DFT results

- amorphous InGaZnO4 (cooled at 3 K/ps), In atom (bonded to 5 O; to 6 O without the defect; 2.48 Å from the defect) at an O vacancy holding two H (charge 0; as two H on metals; the missing O was bonded to 2 In and 1 Ga; nearest metals Ga at 1.9 Å, In at 2.0 Å, In at 2.5 Å, Zn at 3.1 Å and Ga at 3.4 Å): r2SCAN meta-GGA (remark: such values missed their lab check, which had only other elements; a learned potential made the glass; the sign means little, as η is near 1) C_Q (e²qQ/h) of ¹¹⁵In -302 MHz, quadrupolar asymmetry parameter η$_Q$ 0.98
- ruthenium metal [P6$_3$/mmc], Hf in solid solution: r2SCAN meta-GGA (remark: this method missed its lab check on differences between solutes) Q$_{vac}$ (equilibrium, from the most stable site) 4.75 eV
- Ta(NMe2)5 adsorbed on Si(111), with one H on each top Si atom, molecular adsorption, coverage 0.87 nm⁻²: RPBE-D3//r2SCAN+rVV10 (remark: not checked against measurements) E$_{ads}$ (negative for stable adsorption) -0.60 eV
- layer of atomic N on the Si-terminated C54-TiSi2(111) surface, axes a < b < c, 4.4 N atoms/nm²: rev-vdW-DF2 (remark: this method missed its lab check on pure metals; the clean surface is partly reconstructed) mean adsorption energy per N atom (N taken from gaseous NH3 minus 3/2 H2, negative if exothermic) -0.57 eV
- amorphous SiO$_2$ with a surface OH density of 4.1 nm⁻², band of the C-H stretch of CH bonded to two C (5 modes per cell) at the reacting site after the step O-H* + SiPh(OMe)3 → O-SiPh(OMe)2* + MeOH, A$_{cell}$ = 1.5 nm²: DFT (PBEsol) (remark: not checked against measurements; one small patch, and a learned potential made the glass; the product may have lower forms; rough, from few k-points) infrared intensity per cell, sum of the two in-plane polarizations 17 km/mol
- an adlayer of NH on Mo/N-terminated β-Mo2N(001), 1.08 nm² cell: r2SCAN+rVV10//rev-vdW-DF2 (remark: not checked against measurements; the surface itself rearranges; at best metastable in rev-vdW-DF2) average formation energy per adsorbate at a coverage of 13.0 nm⁻², relative to gas-phase NH$_3$ and H$_2$ 0.26 eV
- freestanding anatase (I41/amd) TiO$_2$ (101) slab with 4 cation layers, 2×1 supercell, 1 NH$_3$ adsorbed on each surface per 39 Å² cell: r2SCAN+rVV10 (remark: not checked against measurements; sensitive to the arrangement of H) average cation–NH$_3$ bond length for NH$_3$ coordinated to 1 cation on the higher-vacuum-level face 2.29 Å, average Bader charge of NH$_3$ bonded to 1 cation on the surface with the higher vacuum level 0.09 e, ⟨d$_M$–O⟩ for μ_2-O at the higher-E$_{vac}$ surface 1.85 Å, mean atoms-in-molecules (AIM) charge per O atom bonded to 2 cations at the face whose vacuum level lies higher -1.09 e, ⟨d$_M$–O⟩ for μ_3-O at the higher-E$_{vac}$ surface 1.97 Å, mean atoms-in-molecules (AIM) charge per O atom bonded to 3 cations at the face whose vacuum level lies higher -1.20 e
- tantalum monocarbide [Fm$\bar{3}$m], Au in solid solution, rich conditions defined by equilibrium with the elemental solids or by vacancy formation energies falling to zero, other intermetallic or compound phases disregarded: PBEsol on r2SCAN geometries (remark: the same calculation in r2SCAN missed its lab check) equilibrium E$_a$ for C-vacancy-assisted diffusion from the ground-state site, Ta-rich 3.40 eV, activation energy for C-vacancy-mediated diffusion at equilibrium under C-rich conditions, referenced to the most stable site 3.83 eV
- HNMe2 adsorbed on chlorinated monoclinic HfO2(-111), with 2.3 terminal Cl and 6.9 bridging Cl per nm², molecular adsorption, coverage 0.76 nm⁻²: r2SCAN+rVV10 net charge of the adsorbed species by Bader partitioning 0.05 e, vacuum level shift upon adsorption -0.41 eV
- isolated system of one neutral phosphorus atom and one neutral iron atom, unrestricted formalism, lowest electronic state obtained: scalar-relativistic r2SCAN net number of unpaired electrons at 0.2 Å 1, net number of unpaired electrons at 0.25 Å 1, net number of unpaired electrons at 0.3 Å 1, net number of unpaired electrons at 0.35 Å 1, net number of unpaired electrons at 0.4 Å 1, net number of unpaired electrons at 0.45 Å 3
- t-phase Hf$_{0.5}$Zr$_{0.5}$O$_2$ (P42/nmc) with 6.25% Ca (cation-site basis) and 3.12% compensating O vacancies (O-site basis), ε$_{xx}$ = ε$_{yy}$ = +2% referred to the polar phase's (001) plane, this phase's own lowest-energy orientation, one SQS realization, Hf$_{15}$Zr$_{15}$Ca$_2$O$_{62}$: r2SCAN+rVV10 (remark: the tetragonal cell is distorted, and is tetragonal only on average) Z*(Ca), mean 2.53 e, Z*(Hf), mean 5.18 e, Z*(Zr), mean 5.28 e, Z*(O), mean -2.61 e
- isolated system of one neutral selenium atom and one neutral tin atom, unrestricted formalism, lowest electronic state obtained: scalar-relativistic LDA (remark: unlike r2SCAN's) net number of unpaired electrons at 0.3 Å 0.00, net number of unpaired electrons at 0.45 Å 2, net number of unpaired electrons at 0.5 Å 2